crystal	case	method	remark	result
amorphous InGaZnO_x (In/Ga/Zn molar ratio 3/1/1)	O atom (bonded to 2 In and 1 Ga; 3.72 Å from the defect) at an O vacancy holding two H (charge 0; as two H on metals; the missing O was bonded to 3 In and 1 Zn; nearest metals In at 2.1 Å, In at 2.1 Å, Zn at 2.3 Å, In at 2.5 Å and Zn at 2.9 Å)	HSE06 on r2SCAN geometries	such values missed their lab check; a learned potential made the glass	nuclear quadrupole coupling constant C_Q of ¹⁷O 6.29 MHz
N2O adsorbed on chlorinated m-HfO2(-111) (2.3 nm⁻² terminal Cl, 6.9 nm⁻² bridging Cl)	coverage 0.76 × 10¹⁴ cm⁻², molecular state	rev-vdW-DF2//r2SCAN+rVV10	not checked against measurements	adsorption energy (negative if bound) -0.19 eV